Ru6TaZr5 (space group Immm) | r²SCAN | volume 17.0 Å³/atom